formula  system  method  remark  result
amorphous InGaZnO4 of low density (5.53 g/cm³)  Zn atom (bonded to 4 O at 1.93 to 2.08 Å), defect-free, quenched sample 6  LAK on r2SCAN geometries  such values missed their lab check; a learned potential made the glass; the sign means little, as η is near 1  ⁶⁷Zn quadrupole coupling C_Q (eQV_zz/h) 21.6 MHz
amorphous InGaZnO_x (In/Ga/Zn molar ratio 4/1/1)  Zn atom (bonded to 4 O; to 5 O without the defect; 3.49 Å from the defect) at interstitial H (charge -1; as H on metal; nearest metals In at 1.8 Å, In at 2.5 Å, In at 2.9 Å, Zn at 3.3 Å and Zn at 3.5 Å)  r²SCAN  such values missed their lab check; a learned potential made the glass; usually not the lowest form at this charge; includes a lasting rearrangement of the glass  ⁶⁷Zn quadrupole coupling C_Q (eQV_zz/h) -21.5 MHz; quadrupolar asymmetry parameter ηQ 0.43
amorphous InGaZnO_x (In/Ga/Zn molar ratio 1/3/6)  Zn atom (bonded to 3 O at 1.86 to 1.90 Å), quenched structure 4, no defects  LAK on r2SCAN geometries  such values missed their lab check; a learned potential made the glass  ⁶⁷Zn quadrupole coupling C_Q (eQV_zz/h) 58.5 MHz
amorphous InGaZnO_x (In/Ga/Zn molar ratio 2/1/2)  Zn atom (bonded to 4 O at 1.90 to 2.23 Å), quenched structure 1, no defects  HSE06 on r2SCAN geometries  such values missed their lab check; a learned potential made the glass  ⁶⁷Zn quadrupole coupling C_Q (eQV_zz/h) 35.3 MHz